Relaxed structures from a DFT study of interstitial C near the interface of amorphous Al2O3 on amorphous InGaZn4O7

They can include metastable forms and reference structures, such as a clean host or a free molecule. Learned potentials proposed many of the starting structures, and made any amorphous part.

A periodic cell (Al104CGa22In22O310Zn88, charge +1, net moment 1 μB), relaxed in HSE06:
547
Lattice="11 11 0 -11 11 0 0 0 25.5228" pbc="T T T"
Zn 3.524 4.375 0.044
Al 3.587 12.349 0.029
Al -7.391 12.375 0.002
Zn 3.551 15.392 0.041
O -2.45 7.763 0.14
Zn 0.542 1.308 0.244
Zn 0.515 12.381 0.235
O -5.519 14.848 0.168
O 5.516 14.922 0.168
O -2.441 18.776 0.177
Zn -5.927 8.636 0.321
Al -0.332 4.593 0.367
Zn 2.219 7.02 0.406
Zn -0.495 7.896 0.424
Zn 5.081 8.642 0.37
Ga -4.323 11.554 0.352
Al -0.308 15.607 0.369
Zn 2.228 17.998 0.371
Zn -0.483 18.928 0.442
O -3.941 9.794 0.501
Ga 6.616 11.503 0.5
O 6.985 9.734 0.573
In -3.446 5.832 0.654
O -7.801 8.865 0.748
In -3.412 16.857 0.684
O 3.189 8.86 0.767
O 2.982 5.615 1.415
O -5.001 7.246 1.386
O 6.003 7.204 1.424
Zn 8.601 13.286 1.424
O 2.99 16.629 1.421
O -7.081 12.899 1.658
O 3.938 12.88 1.681
Zn -2.355 13.378 1.734
O -0.588 1.559 1.856
O -4.147 12.391 1.99
O -0.537 12.601 1.978
O -3.231 3.984 2.054
O -0.157 4.503 2.148
O 0.867 7.614 2.094
In -3.251 8.488 2.068
In 7.74 8.477 2.119
O 6.846 12.372 2.101
O 0.874 18.63 2.092
O -3.269 15.036 2.151
O -0.148 15.52 2.156
In -5.324 14.218 2.274
In 5.711 14.214 2.259
Zn -6.539 6.549 2.365
Zn 4.451 6.526 2.386
O -2.384 6.602 2.521
Zn 1.355 5.714 2.583
Zn -8.627 8.941 2.607
Zn 2.371 8.93 2.624
Zn 1.37 16.731 2.588
O -2.338 17.62 2.553
Zn 10.736 10.904 2.845
O -1.463 9.385 2.938
Zn -0.232 10.907 2.875
O -9.318 10.722 2.953
O 1.706 10.704 3.02
Ga -7.963 11.99 3.027
O -1.474 20.383 2.957
Ga 3.06 11.981 3.056
Zn 0.314 2.803 3.175
Zn 0.377 13.846 3.227
O 4.824 4.881 3.336
O 4.882 15.906 3.297
Zn -0.499 18.733 3.548
In -2.071 4.848 3.625
Zn -0.504 7.733 3.552
O -7.209 7.939 3.607
O 3.785 7.924 3.62
O -4.053 9.609 3.592
O 6.942 9.593 3.643
In -2.045 15.89 3.688
O 2.172 2.477 3.791
O 4.41 11.036 3.848
O -6.602 11.056 3.808
Zn -4.686 11.65 3.791
O 2.209 13.471 3.828
Zn 6.306 11.665 3.86
O -5.358 13.536 4.328
Zn -5.709 8.955 4.424
O 5.539 13.572 4.364
O 1.93 5.493 4.458
Zn 5.27 8.961 4.454
O 1.973 16.483 4.455
Ga -2.37 10.014 4.58
Ga 8.622 10.021 4.599
In 3.465 14.886 4.643
O -0.81 3.405 4.702
In 3.376 3.899 4.68
O -0.788 14.433 4.728
Zn -5.239 5.742 4.827
O -0.727 11.148 4.833
O 10.261 11.169 4.81
O 0.906 8.388 4.88
Zn -5.258 16.718 4.85
O 0.915 19.397 4.874
O -1.048 6.316 5.002
O -1.015 17.331 5.037
Zn 2.594 7.344 5.085
Zn 2.608 18.347 5.076
O -3.42 5.037 5.28
O -3.334 11.432 5.325
O -3.42 16.063 5.312
Zn -10.063 10.313 5.362
Zn 0.965 10.308 5.361
O 7.657 11.439 5.36
O -4.656 7.395 5.548
O 6.312 7.384 5.568
In 0.357 4.845 5.746
Zn -6.741 11.495 5.693
Zn 4.261 11.506 5.728
O -2.082 8.63 5.753
In 0.409 15.855 5.762
O -2.094 19.636 5.776
Ga -2.886 6.876 5.898
Zn 9.412 12.572 5.937
Ga -2.913 17.895 5.934
Zn -1.579 12.538 5.957
O -6.355 15.615 6.094
O 4.658 15.67 6.091
O -5.927 9.761 6.176
O 5.06 9.761 6.215
O -8.584 11.251 6.208
O 2.421 11.252 6.236
In -4.54 14.216 6.177
In 6.449 14.242 6.19
In -0.286 7.932 6.616
In -0.283 18.924 6.607
O 1.811 3.61 6.664
O 1.826 14.613 6.7
O 3.243 7.74 6.854
Zn -4.377 10.826 6.886
Zn 6.62 10.819 6.919
O 3.247 18.75 6.85
Zn 1.529 1.684 7.045
O -5.637 12.472 7
O 5.375 12.48 7.03
Zn 1.534 12.695 7.055
Zn -5.662 8.161 7.229
O -2.812 13.446 7.153
O 8.187 13.475 7.151
Zn 5.328 8.15 7.251
O 0.556 6.166 7.426
O 0.734 9.502 7.442
Zn -8.204 9.61 7.438
O 0.567 17.177 7.444
O 0.719 20.515 7.427
Zn 2.811 9.606 7.453
O -0.292 1.491 7.598
O -0.284 12.486 7.612
O -2.248 6.938 7.717
O -2.259 17.936 7.737
Zn 4.699 5.117 7.981
Zn 4.694 16.141 7.979
Zn 2.33 6.797 8.241
O -4.729 15.05 8.188
O 6.259 15.06 8.2
Zn 2.34 17.803 8.242
O 6.759 9.646 8.447
O -4.244 9.659 8.423
Ga 1.977 3.853 8.528
O -5.384 6.781 8.533
O 5.609 6.761 8.543
Zn -1.293 2.87 8.556
Zn -6.755 12.199 8.568
Zn 4.244 12.199 8.591
Zn -1.286 13.868 8.559
Ga 1.986 14.855 8.556
Zn 0.039 21.848 8.649
Zn 0.055 10.841 8.657
Zn -3.682 5.641 8.843
Zn -3.994 13.379 8.811
Zn 6.997 13.384 8.812
Zn -3.68 16.635 8.846
O -7.158 10.319 8.924
O 3.848 10.316 8.944
O -8.433 13.138 8.891
O 2.571 13.14 8.923
Zn -0.742 5.727 8.976
Zn -0.739 16.728 8.985
O 3.125 5.135 9.116
In -2.685 8.536 9.136
O 3.133 16.144 9.133
In 8.325 8.53 9.16
O -2.204 4.48 9.35
O -2.2 15.474 9.349
O 0.407 4.019 9.428
O 0.41 15.026 9.443
O -1.482 10.128 9.692
O 9.514 10.137 9.7
O 2.362 7.752 9.858
O -5.308 12.41 9.928
O 5.696 12.412 9.943
O 2.345 18.764 9.853
Zn 5.705 10.248 10.099
Zn -5.297 10.252 10.082
O -2.428 13.047 10.084
O 8.569 13.051 10.084
O -0.527 7.127 10.283
O -9.823 10.973 10.25
O 1.181 10.964 10.266
O -0.542 18.137 10.289
O -3.449 7.102 10.409
Zn -5.461 7.286 10.4
Zn 5.536 7.28 10.406
O -3.454 18.094 10.423
In -8.147 9.623 10.69
In 2.858 9.616 10.706
Ga -2.421 11.373 10.82
Ga 8.574 11.381 10.83
In -8.85 12.697 10.974
In 2.153 12.691 10.996
Ga -2.568 3.683 11.117
Ga 1.11 7.264 11.077
Ga -2.566 14.679 11.117
Ga 1.1 18.272 11.078
Zn 3.485 5.103 11.235
O -6.234 8.851 11.237
Zn 3.481 16.106 11.244
O 4.771 8.845 11.251
O -3.805 10.368 11.347
Zn 0.418 4.402 11.396
Zn -0.208 9.964 11.409
O 7.193 10.377 11.366
Ga -5.588 13.47 11.394
Ga 5.414 13.472 11.407
O -4.386 14.89 11.361
O 6.614 14.893 11.365
Zn 0.417 15.404 11.408
Zn -0.206 20.978 11.406
O -7.288 14.181 11.496
O 3.715 14.184 11.528
Zn -2.003 6.959 11.726
Zn -2.009 17.96 11.742
O -1.39 4.935 11.85
O -7.516 11.322 11.817
O 3.489 11.317 11.833
O -6.044 6.15 11.944
O -1.395 15.934 11.853
O 4.956 6.141 11.95
O 1.725 5.769 12.058
O 1.213 8.812 12.058
O 1.718 16.778 12.059
O 1.208 19.824 12.055
O 0.739 2.656 12.162
O -1.203 11.422 12.174
O 9.8 11.431 12.178
O 0.735 13.655 12.166
O -1.575 8.648 12.658
O -1.586 19.655 12.663
Zn -4.526 5.299 12.782
Zn -4.521 16.295 12.783
O -2.533 2.638 12.899
O -2.532 13.629 12.893
Zn 4.745 7.849 12.986
Zn -6.273 7.855 12.974
Zn -3.24 9.579 13.016
Zn 7.755 9.585 13.034
Ga -0.804 1.978 13.131
O -5.367 12.628 13.132
O 5.639 12.624 13.141
Ga -0.805 12.969 13.129
Al -6.884 11.535 13.418
Al 4.124 11.533 13.432
O -2.996 6.235 13.612
O -2.996 17.235 13.623
Zn 0.039 8.572 13.705
Zn 0.031 19.583 13.703
Zn -1.327 5.29 13.802
Zn -1.329 16.281 13.806
O 3.025 7.531 13.893
O 3.012 18.536 13.891
Al 2.03 6.068 14.031
Al 2.012 17.075 14.043
Zn 1.575 2.693 14.146
O -4.656 8.325 14.091
O 6.345 8.317 14.121
Ga -3.877 13.411 14.116
Ga 7.118 13.421 14.119
Zn -6.678 14.245 14.077
Zn 4.305 14.257 14.072
O 2.747 4.43 14.237
Zn 1.569 13.688 14.159
O 2.724 15.432 14.241
O 0.23 17.67 14.243
O 0.252 6.661 14.251
O -6.772 9.985 14.333
O 4.234 9.984 14.349
O -7.81 12.662 14.29
O 3.193 12.662 14.299
O -4.804 15.059 14.341
O 6.181 15.064 14.339
O 0.194 1.258 14.44
O -0.451 3.741 14.392
O 0.201 12.241 14.427
O -0.46 14.73 14.4
O -3.778 10.632 14.604
O 7.219 10.625 14.624
O 1.253 9.623 14.858
O 1.243 20.635 14.854
Al -3.439 7.311 14.967
Al -8.142 8.924 14.952
Al 2.869 8.916 14.957
Al -3.424 18.311 14.983
Al -5.205 9.755 15.231
Al 5.795 9.752 15.263
Al -10.627 11.008 15.573
Al 0.38 10.999 15.567
O -1.979 7.824 15.844
O -3.2 12.875 15.771
O 7.798 12.881 15.773
O -1.958 18.831 15.852
O 4.373 5.686 16.017
O 1.86 5.999 16.011
O -1.275 10.414 15.959
O 9.721 10.428 15.981
Al -2.864 11.168 15.976
Al 8.129 11.175 15.991
O 4.341 16.684 16.015
O 1.825 17.011 16.004
Al -0.234 3.771 16.106
Al 2.988 4.428 16.145
Al 0.227 6.686 16.069
Al -0.242 14.776 16.115
Al 2.962 15.43 16.15
Al -5.091 15.76 16.058
Al 5.887 15.766 16.054
Al 0.187 17.708 16.065
O -4.193 6.365 16.225
O -6.401 14.237 16.16
O 4.59 14.24 16.163
O 1.502 3.269 16.264
O 1.491 14.257 16.266
O -4.142 17.354 16.258
O -5.676 11.167 16.543
O -0.887 5.416 16.588
O -7.82 8.413 16.597
O 3.193 8.395 16.6
O 5.328 11.153 16.563
O -0.907 16.419 16.589
O -4.661 8.885 16.682
O 6.347 8.883 16.712
O -3.602 4.152 16.97
Al -1.259 8.947 16.95
O -3.607 15.136 16.978
Al -1.268 19.964 16.977
O 0.339 8.169 17.066
O -10.081 11.547 17.073
O 0.913 11.535 17.071
Al -6.154 12.783 17.123
Al 4.838 12.775 17.109
O 0.328 19.188 17.075
O -1.136 2.865 17.243
O -1.15 13.864 17.243
Al 3.52 6.487 17.399
Al 3.489 17.484 17.401
Al 1.622 2.013 17.526
Al -2.458 5.372 17.525
Al 1.619 12.998 17.533
Al -3.034 13.525 17.524
Al 7.957 13.535 17.52
Al -2.484 16.379 17.521
O -3.272 10.983 17.716
O 7.729 10.993 17.731
Al -4.6 7.441 17.777
Al 6.42 7.453 17.813
Al 1.928 8.63 17.833
Al 1.919 19.646 17.83
O 3.109 4.705 17.938
Al -4.938 10.228 17.934
O 3.285 12.528 17.943
O -7.715 12.553 17.95
O 3.06 15.721 17.934
Al 6.074 10.235 17.982
O -4.83 13.337 18.222
O 6.165 13.331 18.205
O -5.994 6.549 18.436
O 5.024 6.552 18.451
O -3.24 6.587 18.56
O 2.421 7.168 18.626
O -1.504 9.406 18.646
O -3.228 17.59 18.593
O 2.406 18.19 18.628
O -1.536 20.413 18.677
O -8.794 10.027 18.845
O 2.227 10.011 18.839
O 1.115 2.947 18.935
O 1.09 13.936 18.927
Al -0.81 3.062 19.083
O -1.83 4.569 19.079
O -5.07 8.825 19.054
O 5.989 8.813 19.092
O -2.203 12.866 19.085
O 8.782 12.89 19.076
Al -0.805 14.073 19.081
O -1.851 15.561 19.077
Al -2.058 11.099 19.213
Al 8.921 11.127 19.234
Al 3.323 11.33 19.245
Al -7.705 11.351 19.246
O 5.081 11.121 19.326
O -5.939 11.156 19.285
Al 2.526 4.182 19.473
Al 2.502 15.179 19.485
Al 5.733 14.08 19.72
Al -5.208 14.066 19.766
Al -0.991 8.482 20.041
O -4.547 4.673 20.053
O 1.159 5.274 20.089
Al -2.823 5.606 20.135
Al -5.819 5.899 20.066
Al 5.205 5.916 20.085
O 0.736 8.386 20.136
O 3.938 14.106 20.104
O -4.536 15.674 20.089
O 1.128 16.286 20.074
Al -1.019 19.49 20.074
O -0.31 11.224 20.227
O -6.976 14.018 20.176
Al -2.808 16.608 20.152
O 0.708 19.403 20.153
Al 2.023 6.961 20.332
O 10.644 11.237 20.255
Al 2.007 17.949 20.331
O -1.678 6.982 20.442
Al -9.849 10.138 20.41
Al 1.185 10.126 20.41
Al -6.001 8.589 20.538
O -3.257 10.664 20.502
O -1.67 17.974 20.489
O 3.59 5.522 20.645
Al 5.047 8.629 20.575
O 7.742 10.806 20.559
O 3.562 16.569 20.637
Al -4.904 11.223 20.74
O -8.607 11.436 20.775
O 2.436 11.412 20.778
O -0.474 3.004 20.918
Al 6.089 11.336 20.862
O -0.485 14.05 20.919
O -7.719 8.315 20.967
O 3.317 8.31 20.974
O -4.661 12.993 21.076
O 5.891 13.058 21.15
O -5.157 7.134 21.169
O 5.852 7.141 21.205
Al 0.567 4.317 21.402
Al 0.57 15.355 21.429
O -1.447 9.158 21.628
O -5.75 9.954 21.608
Al -0.281 12.431 21.598
Al -0.278 1.406 21.659
O 5.288 9.975 21.663
O -1.501 20.175 21.652
Al 4.243 13.634 21.847
Al -7.158 13.771 21.943
O 2.224 3.696 22.028
O -2.576 5.516 22.014
O 2.187 14.754 22.047
O -2.612 16.498 22.043
O 1.851 6.626 22.135
O 1.823 17.628 22.138
Al -1.967 7.274 22.167
Al -2.592 10.44 22.202
Al 8.393 10.485 22.224
O -1.917 12.17 22.226
Al -1.974 18.266 22.209
O 0.962 10.042 22.347
O -10.079 10.087 22.356
Al -3.514 12.879 22.436
Al 3.301 5.397 22.524
O 9.218 12.127 22.524
Al 3.281 16.332 22.503
Al -8.678 11.315 22.569
Al 2.319 11.331 22.569
Al -8.035 8.059 22.735
Al 2.975 8.092 22.749
O -7.045 12.173 22.668
O 3.937 12.143 22.758
O -6.303 15.09 22.82
O 4.715 15.085 22.81
O 1.041 1.636 22.92
O -4.189 11.301 22.933
O 1.008 12.618 22.895
O -0.157 4.703 22.985
O -3.372 7.926 22.964
O 7.638 7.898 23.033
O 6.822 11.318 22.994
O -0.206 15.777 22.986
O -6.791 6.833 23.149
Al -5.029 7.211 23.056
Al 5.979 7.212 23.098
O 4.214 6.848 23.175
O -0.556 7.44 23.246
Al -2.035 4.556 23.348
Al -0.372 9.263 23.339
Al -5.943 10.569 23.324
O -0.562 18.482 23.273
Al 5.051 10.569 23.382
O -3.485 14.331 23.415
O 7.551 14.376 23.407
Al -2.031 15.555 23.378
Al -0.402 20.302 23.366
O 3.247 9.848 23.485
O -7.748 9.864 23.453
Al 7.881 12.652 23.551
Al 0.844 6.348 23.665
Al 0.825 17.353 23.663
Al 1.548 3.289 23.799
O -2.026 9.914 23.831
Al 1.633 14.281 23.776
O 8.949 9.944 23.889
Al -4.995 15.213 24.029
Al 6.036 15.224 23.998
O 2.263 5.078 24.056
O -5.24 8.884 24.054
O 5.756 8.865 24.087
O 2.281 16.105 24.083
O -4.459 5.885 24.19
O 1.943 7.854 24.215
O -4.475 16.86 24.234
O 1.937 18.881 24.208
Al -3.298 8.884 24.511
Al 7.688 8.893 24.555
O -7.998 13.742 24.676
O 3.032 13.74 24.724
O -1.483 12.166 24.823
Al -8.889 9.583 24.981
Al 2.099 9.582 24.995
O -5.947 11.471 25.003
O -1.924 4.751 25.119
O 0.285 9.494 25.054
O 5.021 11.41 25.079
O -1.934 15.726 25.149
O 0.291 20.548 25.07
O 0.389 3.155 25.174
O 0.464 14.221 25.163
O 7.997 12.467 25.273
O 0.348 6.143 25.425
O -8.827 11.34 25.441
C -2.468 12.454 25.383
O 0.334 17.172 25.426
O 2.128 11.338 25.478
